Simulation summary

Compound  System  Theory  Remark  Energy of adsorption of the unreacted species (exothermic taken as negative) [eV]  Final-state energy with the by-product desorbed, referenced to the isolated reactants [eV]  Reaction energy from separated reactants to separated products at the most favorable site found [eV]  Relative energy of the adsorbed product state before desorption (separated reactants = 0) [eV]  Energy cost of releasing the product molecule from the surface into the gas phase [eV]
(101)-oriented alpha-cristobalite SiO2 with a silanol number of 4.9 OH/nm2 (all single silanols)  reaction Ge-O-H* + GaMe3 → Ge-O-GaMe2* + CH4 (next cycle's ligand exchange; following O-H* + GeCl4 → O-GeCl3* + HCl and then O-GeCl3* + H2O → O-GeCl2(OH)* + HCl and then O-GeCl2(OH)* + H2O → O-GeCl(OH)2* + HCl and then O-GeCl(OH)2* + H2O → O-Ge(OH)3* + HCl; the grafted Ge is bonded to one O of the surface), 1.63 nm² supercell  rev-vdW-DF2//r²SCAN+rVV10  not checked against measurements  -0.68  -1.27  -1.63  -1.47  0.20